{"formula": "MnRhP4", "sg": "P2/m", "case": "neutral P-on-Mn antisite, 24-atom cell", "xc": "r2SCAN", "density of states within about 0.4 eV of the Fermi energy [states/eV per atom]": 0.218}
{"formula": "MgTiO3", "sg": "R32", "xc": "PBEsol", "remark": "doubtful", "hole eff. mass (directional harmonic avg.) [m_0]": 1.149}
{"formula": "Sr2ZrTiO6", "sg": "I4/m", "case": "(100)-oriented surface, slab thickness = 8.3 Å", "xc": "LDA", "avg. NN distance rNN [Å]": 2.022, "slab thickness d between the centres of the outermost atoms [Å]": 7.524, "minimum atomic pair distance r_min [Å]": 1.749}
{"formula": "ZnTeO4", "sg": "Pnma", "case": "(100) surface, 4.9 Å film", "xc": "revPBE", "work function [eV]": 5.56}